First-principles data

Formula	Space group	System	Method	Remark	Result
an adlayer of atomic Zr on Si-terminated ZrSi2(021) (axes c < a < b)	-	0.92 nm² cell	rev-vdW-DF2	lies above a mixture of thinner and denser layers in rev-vdW-DF2	work function (8.7 per nm²) 3.74 eV; mean Bader charge per adsorbate (8.7 per nm²) 0.57 e; work function (10.9 per nm²) 4.04 eV; mean Bader charge per adsorbate (10.9 per nm²) 0.47 e
NO-covered Ru/Si-terminated RuSi(110) in the CsCl structure	-	supercell area of 0.97 nm²	rev-vdW-DF2	at best metastable in rev-vdW-DF2; lies above a mixture of thinner and denser layers in rev-vdW-DF2	work function (13.4 per nm²) 6.52 eV; mean Bader charge per adsorbate (13.4 per nm²) -0.76 e; work function (14.4 per nm²) 6.40 eV; mean Bader charge per adsorbate (14.4 per nm²) -0.68 e
adlayer of N(CH3)3 on Al-terminated D023-ZrAl3(110)	-	supercell area of 1.47 nm²	rev-vdW-DF2	-	work function (2.7 per nm²) 2.17 eV; mean Bader charge per adsorbate (2.7 per nm²) -0.16 e
an adlayer of CH3C on Sc/Si-terminated ScSi(010) (axes c < a < b)	-	1.16 nm² cell	rev-vdW-DF2	-	work function (6.0 per nm²) 3.14 eV; mean Bader charge per adsorbate (6.0 per nm²) -1.64 e; work function (6.9 per nm²) 3.18 eV; mean Bader charge per adsorbate (6.9 per nm²) -1.62 e; work function (7.7 per nm²) 3.17 eV; mean Bader charge per adsorbate (7.7 per nm²) -1.63 e
N,N'-dimethylacetamidinate adlayer on the (10-11) surface of ruthenium	-	0.93 nm² cell, Me-amd: N,N'-dimethylacetamidinate	rev-vdW-DF2	-	work function (1.1 per nm²) 3.90 eV; mean Bader charge per adsorbate (1.1 per nm²) -0.61 e; work function (2.2 per nm²) 3.23 eV; mean Bader charge per adsorbate (2.2 per nm²) -0.70 e; work function (3.2 per nm²) 2.78 eV; mean Bader charge per adsorbate (3.2 per nm²) -0.55 e
an adlayer of atomic C on Ni/Si-terminated NiSi(010) (axes b < a < c)	-	1.16 nm² cell	rev-vdW-DF2	-	work function (6.9 per nm²) 5.15 eV; mean Bader charge per adsorbate (6.9 per nm²) -1.87 e
CoSi2	Fm-3m, no. 225	free-standing (111) nanofilm (thickness 3.07 nm), atomic layers: 30, termination: Si on Co (both surfaces), as-cut outer layer spacing: 0.77 Å, adsorbate: F (ordered, top surface), coverage: 8.2 atoms/nm²	PBEsol on rescaled r2SCAN geometries	this method missed its lab check on elements' work functions	work function (mean of the top and bottom faces) 5.84 eV
CN adlayer/β-Mo2N(001) (Mo/N-terminated)	-	supercell area of 1.08 nm²	rev-vdW-DF2	the surface itself rearranges; at best metastable in rev-vdW-DF2; a forced packing, past saturation	work function (14.8 per nm²) 9.28 eV; mean Bader charge per adsorbate (14.8 per nm²) -0.65 e